PBE+D3(BJ) run on YPbPI2 [P-6m2] finished: hole mass (harmonic mean over directions) = 0.869 m_e
TPSS run on InS, 2D form finished: hole mass (harmonic mean over directions) = 3.699 m_e
PBE+U run on Cu₂GaAlO₄ [C2/m, no. 12] (remark: doubtful) finished: hole mass (harmonic mean over directions) = 2.622 m_e
GGA-PBE run on CsLaNb2O7 [P4/mmm], +2% uniaxial strain along [100], other dimensions held (remark: doubtful) finished: hole mass (harmonic mean over directions) = 1.637 m_e
rev-vdW-DF2 run on Zn2STe [P-4m2], -2.25% biaxial strain in the (110) plane, other dimensions held finished: hole mass (harmonic mean over directions) = 0.218 m_e, energy relative to the unstrained cell = 9.965 meV/atom, mean in-plane stress, positive in tension = -2.961 GPa
optB88-vdW run on In₄Cl₃Br [P4/mmm, no. 123], at 1.5 GPa (remark: doubtful) finished: hole mass (harmonic mean over directions) = 0.240 m_e
GGA-PBEsol run on CuMn₂BiSe₄ [Cm, no. 8], +2% uniaxial strain along [010] finished: hole mass (harmonic mean over directions) = 1.234 m_e, largest spin moment on one atom = 3.887 μB, energy relative to the unstrained cell = 1.220 meV/atom, uniaxial stress, positive in tension = 0.831 GPa
r2SCAN meta-GGA run on K₅Cl₄I [P4/mmm, no. 123] (remark: doubtful) finished: hole mass (harmonic mean over directions) = 0.885 m_e